molybdenum ditelluride, 2D sheet, +0.8% biaxial strain in its plane | AM05 | near-Fermi-level density of states (DOS, window half-width ≈ 0.2 eV) 0.215 states/eV per atom | energy relative to the unstrained structure 1.724 meV atom⁻¹ | average in-plane stress σ_2D (+ tensile, − compressive) 0.967 N/m
Ba2Au2STeF2 (space group P4mm) | HSE06 | calculated bandgap 1.44 eV
ZrTaAu8 (space group Cmmm, No. 65) | r2SCAN | near-Fermi-level density of states (DOS, window half-width ≈ 0.2 eV) 0.465 states/eV per atom
Ga3Al4P6As (space group R3m), +3.6% biaxial strain in the (0001) plane | GW (G0W0@r2SCAN) | calculated bandgap 1.97 eV
C12H4P2Se2 (space group P-1, No. 2) | r2SCAN+D3(BJ) | formation energy per atom 0.38 eV per atom
Ni8Zn (space group I4/mmm, No. 139) | r2SCAN | near-Fermi-level density of states (DOS, window half-width ≈ 0.2 eV) 1.144 states/eV per atom | spin polarisation in the vicinity of the Fermi level -70.23 % | largest on-site spin moment 0.615 μ_B
TaW3S7Te (space group P3m1, No. 156) | r2SCAN+D3(BJ) | formation energy per atom -0.90 eV per atom
CdPb4Se5 (space group I4/mmm, No. 139) | rSCAN | reciprocal of the direction-averaged inverse hole effective mass 0.242 m_0